According to ωB97X-D3(BJ), gaseous Ru(allyl)I(CO)2⁻ (doublet, anion of: (allyl)dicarbonyliodoruthenium) has a Hirshfeld spin population on the I atom of 0.11 and a Hirshfeld spin population on each carbonyl ligand of 0.03.
At the ωB97X-D3(BJ) level, gaseous SnCl3I⁺ (doublet, cation of: trichloroiodotin) shows a Hirshfeld spin population on the I atom of 0.95.